According to r²SCAN, FrPtH (space group Cmcm) has a mass density of 8.486 g/cm^3, a mean NN distance of 2.200 Å, a unit-cell parameter a of 6.228 Å, a b-axis length of 9.717 Å, a c of 5.421 Å and a mean distance between the platinum site and the 2 closest atoms of 1.718 Å.

At the r²SCAN level, Mg3ZrSc2Pd6 (space group Immm) shows a mass density of 7.255 g/cm^3, a mean NN distance of 2.800 Å, a unit-cell parameter a of 4.583 Å, a b-axis length of 6.497 Å, a c of 13.72 Å and a mean distance between the scandium site and the 8 closest atoms of 2.811 Å.

At the r²SCAN level, ScAgGa2 (space group Fm-3m) shows a mass density of 6.895 g/cm^3, a mean NN distance of 2.838 Å, a unit-cell parameter a of 6.554 Å and a mean distance between the silver site and the 6 closest atoms of 2.838 Å.

According to PBEsol, BaAu2Sn2 (space group P21/m) has a mass density of 9.998 g/cm^3, a mean NN distance of 2.888 Å, a unit-cell parameter a of 4.837 Å, a b-axis length of 4.764 Å, a c of 11.08 Å and a lattice angle β of the conventional cell of 91.31 degrees.

At the r²SCAN level, NiCu (space group Amm2) shows a mass density of 9.282 g/cm^3, a mean NN distance of 2.454 Å, a unit-cell parameter a of 4.099 Å, a b-axis length of 7.459 Å, a c of 4.292 Å and a mean distance between the nickel site and the 12 closest atoms of 2.489 Å.

According to r²SCAN, Ti5Au (space group Cmmm) has a mass density of 7.121 g/cm^3, a mean NN distance of 2.842 Å, a unit-cell parameter a of 4.077 Å, a b-axis length of 12.35 Å, a c of 4.042 Å and a Ti-site bond distance averaged over the first neighbor shell of 3.023 Å.

At the r²SCAN level, Ga5AlP5As (space group P3m1) shows a mass density of 4.047 g/cm^3, a mean NN distance of 2.373 Å, a unit-cell parameter a of 3.869 Å, a c of 19.16 Å and a mean distance between the phosphorus site and the 4 closest atoms of 2.370 Å.

At the r²SCAN level, CaCuAl6 (space group P4/mmm) shows a mass density of 2.943 g/cm^3, a mean NN distance of 2.614 Å, a unit-cell parameter a of 4.182 Å, a c of 8.568 Å and a mean distance between the copper site and the 8 closest atoms of 2.516 Å.

According to r²SCAN, Hg2GeSiAs4 (space group I-42m) has a mass density of 6.677 g/cm^3, a mean NN distance of 2.469 Å, a unit-cell parameter a of 5.700 Å, a c of 12.27 Å and a mean distance between the mercury site and the 4 closest atoms of 2.617 Å.

At the r²SCAN level, PbTiAlSnO6 (space group Pm) shows a mass density of 6.614 g/cm^3, a mean NN distance of 1.928 Å, a unit-cell parameter a of 5.698 Å, a b-axis length of 3.693 Å, a c of 6.056 Å and a lattice angle β of the conventional cell of 101.9 degrees.

At the r²SCAN level, Al5Ge (space group Cmmm) shows a mass density of 3.545 g/cm^3, a mean NN distance of 2.789 Å, a unit-cell parameter a of 4.094 Å, a b-axis length of 12.15 Å, a c of 3.909 Å and a mean distance between the germanium site and the 12 closest atoms of 2.857 Å.

According to r²SCAN, Ca2Y2AgAuSe2Te4 (space group Amm2) has a mass density of 6.178 g/cm^3, a mean NN distance of 2.803 Å, a unit-cell parameter a of 10.78 Å, a b-axis length of 4.286 Å, a c of 14.33 Å and a mean distance between the calcium site and the 2 closest atoms of 3.028 Å.

At the r²SCAN level, ordered Sc0.5In0.5N (space group Pmmm) shows a mass density of 6.454 g/cm^3, a mean NN distance of 2.270 Å, a unit-cell parameter a of 3.253 Å, a b-axis length of 4.593 Å, a c of 9.701 Å and a mean distance between the indium site and the 6 closest atoms of 2.317 Å.

According to r²SCAN, ordered Hf0.5Ti1.5Zn (space group P4mm) has a mass density of 7.399 g/cm^3, a mean NN distance of 2.768 Å, a unit-cell parameter a of 3.095 Å, a c of 10.61 Å and a Zn-site bond distance averaged over the first neighbor shell of 2.908 Å.

According to r²SCAN, ordered Zr0.5Ti0.5Zn2 (space group F-43m) ((001)-plane biaxial strain: +2.25%) has a mass density of 6.857 g/cm^3, a mean NN distance of 2.694 Å, a minimum first-shell coordination distance d_min of Ti of 2.959 Å, a longest Ti bond length in the first coordination shell of 3.159 Å and an ε_⊥ (normal to the (001) plane) of -1.460 %.

At the PBEsol level, zinc telluride (space group Pnma) (remark: doubtful: the cell may not be fully relaxed) shows a mass density of 4.979 g/cm^3, a mean NN distance of 2.596 Å, a unit-cell parameter a of 7.919 Å, a b-axis length of 4.370 Å, a c of 7.439 Å and a mean distance between the zinc site and the 4 closest atoms of 2.642 Å. Measurements on ZnTe (F-43m) find a density of 5.64 g/cm³ (300 K).

At the r²SCAN level, Mo2Ru (space group Cmme) shows a mass density of 10.78 g/cm^3, a mean NN distance of 2.642 Å, a unit-cell parameter a of 3.252 Å, a b-axis length of 4.294 Å, a c of 12.92 Å and a mean distance between the ruthenium site and the 14 closest atoms of 2.830 Å.

At the r²SCAN level, cubic trisodium antimonide ((001)-plane biaxial strain: +0.75%) shows a mass density of 3.064 g/cm^3, a mean NN distance of 3.226 Å, a minimum first-shell coordination distance d_min of Sb of 3.226 Å, a longest Sb bond length in the first coordination shell of 3.226 Å and an ε_⊥ (normal to the (001) plane) of -1.128 %. As measured, unstrained Na3Sb (hexagonal, P63/mmc) has a density of 2.67 g/cm³ (calculated from crystal structure).

According to r²SCAN, Cs2PdF3Cl (space group Amm2) has a mass density of 4.212 g/cm^3, a mean NN distance of 2.324 Å, a unit-cell parameter a of 4.104 Å, a b-axis length of 10.32 Å, a c of 8.645 Å and a mean distance between the cesium site and the 6 closest atoms of 3.064 Å.

According to r²SCAN, La3Y3Zn3AlTl2 (space group Imm2) has a mass density of 6.845 g/cm^3, a mean NN distance of 3.208 Å, a unit-cell parameter a of 5.314 Å, a b-axis length of 15.96 Å, a c of 7.524 Å and a mean distance between the thallium site and the 8 closest atoms of 3.282 Å.

According to r²SCAN, Ga5P3AsSb (space group R3m) has a mass density of 4.740 g/cm^3, a mean NN distance of 2.401 Å, a unit-cell parameter a of 3.981 Å, a c of 48.86 Å and a mean distance between the gallium site and the 4 closest atoms of 2.442 Å.

At the r²SCAN level, Pb3ZnSe4 (space group Amm2) shows a mass density of 7.336 g/cm^3, a mean NN distance of 2.716 Å, a unit-cell parameter a of 4.258 Å, a b-axis length of 11.70 Å, a c of 9.111 Å and a mean distance between the lead site and the 4 closest atoms of 3.008 Å.

At the r²SCAN level, MgSiSe3 (space group R-3) shows a mass density of 4.516 g/cm^3, a mean NN distance of 2.502 Å, a unit-cell parameter a of 6.399 Å, a c of 18.00 Å and an average bond length from Si to its 6 closest atoms of 2.470 Å.

At the r²SCAN level, Fe2CoMn2Ni (space group P4mm) shows a mass density of 7.518 g/cm^3, a mean NN distance of 2.544 Å, a unit-cell parameter a of 2.658 Å, a c of 10.60 Å and a mean distance between the manganese site and the 12 closest atoms of 2.642 Å.